trigonal YMgCuP2 (P3m1), electrons in the conduction band
functional: HSE06 + SOC
thermopower S with 1e+18 carriers/cm³ at 600 K: -613 uV/K
thermopower S with 1e+19 carriers/cm³ at 600 K: -419 uV/K
thermopower S with 1e+20 carriers/cm³ at 600 K: -230 uV/K
thermopower S with 1e+21 carriers/cm³ at 600 K: -96 uV/K